* lead cadmium sulfide (Pb$_{2}$CdS$_{3}$) [Immm]: PBEsol computed lowest direct band-gap energy E$_{dir}$ 1.080 eV